DFT results

Compound & Space group & Functional & Remark & Mixing energy relative to ZnN$_6$ and CdN$_6$ in the C2 structure [meV atom⁻¹] \\
\hline
ordered Zn$_{0.5}$Cd$_{0.5}$N$_6$ & P1, no. 1 & SOGGA & doubtful: the cell and its end members may not have kept one structure & 2.306 \\